At the HSE06 level, gold at the silver position (AuAg) (next to 6 Ag and 6 Co) in Co5Ag3 (P1) (substitution level 1/12) (remark: doubtful: the cells may be in different spin or electronic states, so their differences needn't come from the stated change) shows a density of states within about 0.4 eV of the Fermi energy of 0.265 states/eV per atom, a spin polarisation of the electronic states near the Fermi level of -17.54 %, a net magnetic moment of the simulation cell (spin only) of 40.39 Bohr magnetons and a largest on-site spin moment of 2.224 Bohr magnetons.

At the MACE-MPA-0+D3(BJ) (machine-learned potential) level, Sc8Se6Te5S (Pm) shows a polycrystalline shear modulus in the Voigt-Reuss-Hill approximation of 23.05 GPa, an aggregate Young's modulus Y (VRH) of 54.80 GPa, a highest phonon frequency at q = 0 for the cell used in the calculation of 301.9 cm^-1, an alloy formation enthalpy from the R-3m parent compounds Sc4Se3Te3 and Sc4Se3S3 of 4.967 meV atom⁻¹ and a Hill-averaged Poisson ratio of 0.189.

According to MS0, the (10-11) face of Ca4Ga2Al (R-3m) (8.7 Å thin film) has a work function of 2.78 eV.

At the PBEsol level, In2NbVO8 (I-4) shows a direction-averaged optical dielectric constant of 5.797 and a directionally averaged long-wavelength refractive index of 2.408.

According to PBEsol, the (11-20) surface of W4C3 (R-3m) (4.5 Å film) has a calculated Eg of 0.00 eV.

At the r²SCAN level, the (11-20) surface of Ga5PAs3Sb (R3m) (8.1 Å film) shows a γ_surf of 0.63 J/m^2.

According to vdW-DF3-opt1, the (110) surface of Ca3RhSn3 (C2/m) (8.4 Å film) (remark: doubtful: it includes the strain energy of another functional's geometry) has a γ_surf of 0.95 J/m^2.

At the r²SCAN level, a (10-10) film of Ni2Zn2Ge (about 14 Å thick (on the ordered crystal's own axes), with Co for the outermost Ni) shows a density of states within about 0.2 eV of the Fermi energy of 0.439 states/eV per atom, a spin polarisation of the electronic states near the Fermi level of -5.55 % and a largest on-site spin moment of 1.289 Bohr magnetons.

At the r²SCAN level, titanium at the indium position (TiIn) (site 3 of 3) in In5Al2As7 (I-4m2) (substitution level 1/10) shows an energy of substitution of 0.22 eV.

According to r2SCAN+D3(BJ), silicon at the sulfur position (SiS) (site 3 of 3) in Ta2PdS6 (C2/m) (substitution level 1/18) has a density of states within about 0.4 eV of the Fermi energy of 0.213 states/eV per atom.

According to PBEsol, In2AlAs3 (P63mc) has a calculated largest eigenvalue gap in the neighborhood of the Fermi level of 0.201 eV and a calculated gap between the highest occupied and lowest unoccupied levels of 0.201 eV.

According to r2SCAN+D3(BJ), bismuth at the mercury position (BiHg) in CdHg2S3 (C2) (substitution level 1/8) has an energy of substitution of 0.82 eV.